Task: estimate the harmonic transition-state theory on r2SCAN+rVV10//rev-vdW-DF2 result for the reaction Rh(Me-amd)(CO)2* → Rh(Me-amd)(CO)* + CO* on Rh(111) precovered with 11.4 Al per nm² (1.57 nm² cell, Me-amd: N,N'-dimethylacetamidinate) (remark: the same calculation in rev-vdW-DF2 missed its lab check on clean surfaces' barriers; the layer has a lower arrangement that the search missed; the barrier may be far too high, as the path may not begin at the reactant's lowest pose; the surface itself rearranges; the search may have missed a lower arrangement of the layer; only an estimate, as no saddle converged; the slab's lower magnetic state isn't used; may be too fast, as any rise to the separated fragments isn't counted).
Answer: log10 of the reaction probability per incident gas molecule at 300 °C 0.0

Q: What does harmonic transition-state theory on rev-vdW-DF2 give for the reaction (CH3)3CNH2* → CH3C(CH2)(CH3)NH2* + H* on Mo(110) precovered with 5.3 I per nm² (1.12 nm² cell) (remark: this method missed its lab check on clean surfaces' barriers; any barrier to entering the layer is left out; may be too fast, as any rise to the separated fragments isn't counted)?
A: The log10(s_r) at 300 °C, with s_r the reactive sticking coefficient without blocking by the layer is -6.6.

Task: estimate the harmonic transition-state theory on rev-vdW-DF2 result for the reaction CH3CH2OH* → CH2CH2OH* + H* on Ru(0001) precovered with 11.8 F per nm² (1.02 nm² cell) (remark: this method missed its lab check on clean surfaces' barriers; the barrier may be too high, as the path starts above the reactants' lowest state; any barrier to entering the layer is left out).
Answer: log10(s_r) at 300 °C, with s_r the reactive sticking coefficient without blocking by the layer -6.3

Task: estimate the harmonic transition-state theory on rev-vdW-DF2 result for the reaction ScCp2Cl* → Sc(cyclo[CCHCHCHCH])CpCl* + H* on Al/Sc-terminated Al3Sc(111) precovered with 6.9 Cl per nm² (surface cell area 2.03 nm²) (remark: this method missed its lab check on clean surfaces' barriers; any barrier to entering the layer is left out; may be too fast, as any rise to the separated fragments isn't counted).
Answer: log10(s_r) at 300 °C, with s_r the reactive sticking coefficient without blocking by the layer -5.1

Task: estimate the harmonic transition-state theory on RPBE//rev-vdW-DF2 result for the surface reaction RhCl(CO)2(ads) → Rh(CO)2(ads) + Cl(ads) on Al/Rh-terminated RhAl(110) initially covered with CH3 at 5.9 per nm² (surface cell area 1.01 nm²) (remark: any barrier to entering the layer is left out; no saddle, as the path falls straight to the products; may be too fast, as any rise to the separated fragments isn't counted).
Answer: log10(s_r) at 300 °C, with s_r the reactive sticking coefficient without blocking by the layer -0.5

Q: What does harmonic transition-state theory on rev-vdW-DF2 give for Ti(CH3)Cl3* → TiCl3* + CH3* on Si/Ti-terminated Ti5Si3(0001) (remark: this method missed its lab check on barriers; a stray imaginary mode, so a lower structure may lie near; the program warned about an electronic state; it probably has a faster way to split)?
A: The log10 of the reaction probability per incident gas molecule at 300 °C is 0.0.

Task: estimate the harmonic transition-state theory on RPBE//rev-vdW-DF2 result for the elementary step SiH2Cl2* → SiH2Cl* + Cl* on the Co/Si-terminated CoSi(100) surface precovered by 3.2 Me-amd nm⁻² (1.56 nm² cell, Me-amd: N,N'-dimethylacetamidinate) (remark: the layer has a lower arrangement that the search missed; any barrier to entering the layer is left out).
Answer: log10(s_r) at 300 °C, with s_r the reactive sticking coefficient without blocking by the layer -24.4

Task: estimate the harmonic transition-state theory on rev-vdW-DF2 result for the elementary step WCl5* → WCl4* + Cl* on the Si termination of tetragonal WSi2(112) at 7.2 nm⁻² H precoverage (surface cell area 1.24 nm²) (remark: this method missed its lab check on clean surfaces' barriers; the surface itself rearranges; the layer rearranges into a higher form than its reference, and a lower one may exist; may be too fast, as any rise to the separated fragments isn't counted).
Answer: log10(s_r) at 300 °C, with s_r the reactive sticking coefficient without blocking by the layer 0.0

Task: estimate the harmonic transition-state theory on optB88-vdW//rev-vdW-DF2 result for the reaction SiH3N(CH3)2* → N(CH3)2* + SiH3* on Si-terminated CoSi2(111) precovered with 4.0 (Cp) per nm² (surface cell area 1.49 nm²) (remark: the same calculation in rev-vdW-DF2 missed its lab check on clean surfaces' barriers; the layer has a lower arrangement that the search missed; the barrier may be too high, as the path starts above the reactants' lowest state; the barrier may be too low, as DFT didn't follow the whole path; may be too fast, as any rise to the separated fragments isn't counted).
Answer: log10(s_r) at 300 °C, with s_r the reactive sticking coefficient without blocking by the layer -20.2

Task: estimate the harmonic transition-state theory on optB88-vdW//rev-vdW-DF2 result for IrCl(CO)3* → IrCl(CO)2* + CO* on C2H5-precovered Ir(111) (3.9 C2H5/nm²) (surface cell area 1.03 nm²) (remark: the same calculation in rev-vdW-DF2 missed its lab check on clean surfaces' barriers; the layer rearranges into a higher form than its reference, and a lower one may exist; may be too fast, as any rise to the separated fragments isn't counted).
Answer: log10(s_r) at 300 °C, with s_r the reactive sticking coefficient without blocking by the layer 0.0

Q: What does harmonic transition-state theory on r2SCAN+rVV10//rev-vdW-DF2 give for Ti(CH3)Cl3_ad → TiCl3_ad + CH3_ad on C-precovered Al3Ti(110) (Al-term., 10.7 C_ad/nm²) (surface cell area 1.4 nm²) (remark: the same calculation in rev-vdW-DF2 missed its lab check on clean surfaces' barriers; the layer has a lower arrangement that the search missed; the surface itself rearranges; counts from the reactant's rearranged layer; the top may be too high, as its layer is in a higher form than the reactant's; may include a further rebuilding of the surface; any barrier to entering the layer is left out)?
A: The log10(s_r) at 300 °C, with s_r the reactive sticking coefficient without blocking by the layer is 0.0.

Q: What does harmonic transition-state theory on RPBE//rev-vdW-DF2 give for the reaction Si3H8* → SiH3SiH2SiH2* + H* on Si-terminated PtSi(011) (axes b < a < c) precovered with 4.4 PF3 per nm² (1.58 nm² cell) (remark: the layer has a lower arrangement that the search missed; the search may have missed a lower arrangement of the layer; the saddle is mainly another motion than the bond's breaking)?
A: The log10(s_r) at 300 °C, with s_r the reactive sticking coefficient without blocking by the layer is -17.9.

Task: estimate the harmonic transition-state theory on RPBE//rev-vdW-DF2 result for the reaction Ni(CH2CHCH2)(Cp)* → Ni(cyclo[CCHCHCHCH])(CH2CHCH2)* + H* on Ni-terminated δ-Ni2Si(100) (axes b < a < c) precovered with 5.7 CH3 per nm² (1.05 nm² cell) (remark: the layer rearranges into a higher form than its reference, and a lower one may exist; the barrier may be too low, as DFT didn't follow the whole path; any barrier to entering the layer is left out; may be too fast, as any rise to the separated fragments isn't counted).
Answer: log10(s_r) at 300 °C, with s_r the reactive sticking coefficient without blocking by the layer -17.8

Task: estimate the harmonic transition-state theory on optB88-vdW//rev-vdW-DF2 result for the reaction Rh(CH2CHCH2)(CO)2* → Rh(CH2CCH2)(CO)2* + H* on Si-terminated MnP-type RhSi(011) (axes b < a < c) precovered with 20.2 Rh per nm² (surface cell area 1.58 nm²) (remark: the same calculation in rev-vdW-DF2 missed its lab check on clean surfaces' barriers; the surface itself rearranges; may be too fast, as any rise to the separated fragments isn't counted).
Answer: log10 of the reaction probability per incident gas molecule at 300 °C 0.0

Q: What does harmonic transition-state theory on RPBE//rev-vdW-DF2 give for SiH2I2(ads) → SiHI2(ads) + H(ads) on NiSi2(111) (Si termination, Si precoverage 15.6 nm⁻²) (surface cell area 1.15 nm²) (remark: a lower path, on which other bonds change too, may exist; only an estimate, as no saddle converged)?
A: The log10 of the reaction probability per incident gas molecule at 300 °C is -13.5.

Task: estimate the harmonic transition-state theory on rev-vdW-DF2 result for the elementary step SiH2I2* → SiHI2* + H* on the Si termination of tetragonal MoSi2(112) at 14.5 nm⁻² F precoverage (surface cell area 1.24 nm²) (remark: this method missed its lab check on clean surfaces' barriers; the layer has a lower arrangement that the search missed; the surface itself rearranges; the layer rearranges into a higher form than its reference, and a lower one may exist; may include a further rebuilding of the surface).
Answer: log10(s_r) at 300 °C, with s_r the reactive sticking coefficient without blocking by the layer -11.9

Task: estimate the harmonic transition-state theory on RPBE//rev-vdW-DF2 result for the reaction Ti(CH3CH(CH3)O)4* → Ti(CH3CH(CH3)O)3(CH3C(CH3)O)* + H* on Si-terminated C54-TiSi2(111) precovered with 7.7 CH3 per nm² (surface cell area 1.82 nm²) (remark: the surface itself rearranges; a lower path may have been missed; may be too fast, as any rise to the separated fragments isn't counted).
Answer: log10(s_r) at 300 °C, with s_r the reactive sticking coefficient without blocking by the layer -31.9

Task: estimate the harmonic transition-state theory on RPBE//rev-vdW-DF2 result for the reaction Al(C2H5)3* → Al(C2H5)2* + C2H5* on Al-terminated γ-TiAl(110) precovered with 8.8 CH3 per nm² (surface cell area 1.37 nm²) (remark: the layer has a lower arrangement that the search missed; the surface itself rearranges; the search may have missed a lower arrangement of the layer; may include a further rebuilding of the surface; the layer is metastable; may be too fast, as any rise to the separated fragments isn't counted).
Answer: log10(s_r) at 300 °C, with s_r the reactive sticking coefficient without blocking by the layer -40.3

Q: What does harmonic transition-state theory on RPBE//rev-vdW-DF2 give for the reaction AlI3* → AlI2* + I* on Al/Ni-terminated NiAl(110) precovered with 3.2 PF3 per nm² (0.94 nm² cell) (remark: the saddle has no imaginary mode on a rigid slab; the layer rearranges into a higher form than its reference, and a lower one may exist; any barrier to entering the layer is left out; an earlier saddle may be higher; may be too fast, as any rise to the separated fragments isn't counted)?
A: The log10(s_r) at 300 °C, with s_r the reactive sticking coefficient without blocking by the layer is -14.1.